When BiNb6Sb [Fmmm, No. 69] is calculated with r2SCAN, the calculated bandgap is 0.00 eV. When TiMg3Se5 [C2/c, No. 15] is calculated with r²SCAN+rVV10, the mass per unit volume is 4.45 g/cm3, the energy relative to competing phases is 69 meV atom⁻¹ and the cohesive energy per atom is 4.00 eV/atom. We ran r²SCAN+rVV10 on Mo6NiTe6 [C2/m, No. 12] and found that its mass per unit volume is 7.33 g/cm3, its energy relative to competing phases is 34 meV atom⁻¹, its cohesive energy per atom is 4.51 eV/atom and its D(EF) is 0.26 per eV per atom. When Cr5O12 [R-3, No. 148] is calculated with r²SCAN+U, the maximum local moment m_max is 2.28 Bohr magnetons, the magnetization is 0.00 T and the ferromagnetic stabilization energy relative to the lowest competing magnetic order is -16 meV per magnetic atom.